Computed values

| compound | theory | remark | Schottky barrier Φ_n [eV] | Schottky barrier Φ_p [eV] |
|---|---|---|---|---|
| ML InSe supported on As(0001) | r²SCAN+rVV10 with HSE06 band edges | this method failed a lab check: a barrier's change between two contacts, against spectra | 0.562 | 1.85 |
| orthorhombic Co2Si(001) on orthorhombic ZnCl2(110) | r²SCAN+rVV10 with HSE06 band edges | this method failed a lab check: a barrier's change between two metals on one substrate | 2.35 | 3.22 |
| TaSi2/InP(110) Schottky contact | r²SCAN with HSE06 band edges | this method failed a lab check: a barrier's change between two contacts on one III–V crystal; this method failed a lab check: a barrier's change between two nitrides or other such compounds on Si or Ge | 0.317 | 1.02 |
| Pm-3m HfIr3(111) on Fm-3m Ar(111) | r²SCAN+rVV10 with HSE06 band edges | this method failed a lab check: a barrier's change between two metals on one substrate | 3.89 | 6.52 |
| cubic Ir(111) on cubic CdS(111)A | r²SCAN+rVV10 with HSE06 band edges | this method failed a lab check: a barrier's change between two metals on one substrate | 1.10 | 1.01 |
| cubic Al(100) on monoclinic Ca3WO6(001) | r²SCAN+rVV10 with HSE06 band edges | this method failed a lab check: a barrier's change between two metals on one substrate | 0.173 | 4.45 |
| Re/AlP(110) Schottky contact | r²SCAN with HSE06 band edges | this method failed a lab check: a barrier's change between two contacts on one III–V crystal; this method failed a lab check: a barrier's change between two nitrides or other such compounds on Si or Ge | 0.523 | 1.73 |
| hexagonal ScB2(10-11) on cubic Y3Al5O12(110) | r²SCAN+rVV10 with HSE06 band edges | this method failed a lab check: a barrier's change between two metals on one substrate | 1.63 | 4.62 |
| tetragonal WSi2(110) on tetragonal Ga2Te5(100) | r²SCAN+rVV10 with HSE06 band edges | this method failed a lab check: a barrier's change between two metals on one substrate | 1.16 | 0.335 |
| Lu3Si5/SiGe(110) Schottky contact | r²SCAN with HSE06 band edges | - | 0.803 | 0.231 |
| hexagonal Zr5Al3C(10-10) on orthorhombic InVO4(001) | r²SCAN+rVV10 with HSE06 band edges | this method failed a lab check: a barrier's change between two metals on one substrate | 0.619 | 4.03 |
| cubic RuAl(110) on cubic ScPdSb(110), fit 2 | r²SCAN+rVV10 with HSE06 band edges | this method failed a lab check: a barrier's change between two metals on one substrate | 0.486 | -0.0859 |